Calculated properties

Au8Rh in I4/mmm, (001) facet, 6.1 Å film; PBEsol; surface energy: 1.39 J/m2
ordered In0.5Ga0.5Bi in C2/m, (110) facet, 8.5 Å film; PBEsol; surface energy: 0.46 J/m2
PbPo in Fm-3m, (110) facet, 7.0 Å film; r2SCAN; surface energy: 0.46 J/m2
RuTaGe in P-6m2, (11-20) facet, 4.3 Å film; HSE06 (remark: doubtful: it includes the strain energy of another functional's geometry); surface energy: 2.22 J/m2
MnAgBr3 in C2/m, (010) facet, 12.2 Å film; HISS (remark: doubtful: it includes the strain energy of another functional's geometry); surface energy: 0.14 J/m2
Ni4SrP2 in P42/mnm, (001) facet, 8.7 Å film; LDA (remark: doubtful: it includes the strain energy of another functional's geometry); surface energy: 1.67 J/m2
AuK5I4 in I4/mmm, (001) facet, 17.3 Å film; SevenNet-l3i5+D3(BJ) (machine-learned potential); surface energy: 0.16 J/m2
Mg2HgS3 in Fdd2, (010) surface, 18.2 Å film; HSE12 (remark: doubtful: it includes the strain energy of another functional's geometry); surface energy: 0.43 J/m2
SnO in P212121, (010) facet, 13.6 Å film; PBEsol; surface energy: 0.54 J/m2
NbTi4Ge3 in I4/mcm, (100) facet, 10.0 Å film; PET-MAD-S 1.6 (machine-learned potential); surface energy: 2.27 J/m2
Ag3Pt2Sc3 in P-62m, (10-10) facet, 18.8 Å film; SevenNet-l3i5 (machine-learned potential); surface energy: 1.35 J/m2
CsLiHgF6 in P312, (11-20) surface, 10.9 Å film; MS-PBEl (remark: doubtful: it includes the strain energy of another functional's geometry); surface energy: 0.01 J/m2